Simulation summary

Ca2CuO3, (001)-oriented film, about 12 Å thick, with strontium in place of the outermost calcium by GGA-PBE (remark: doubtful) → electronic DOS in a window of about ±0.2 eV centered on the Fermi energy 0.128 states/eV per atom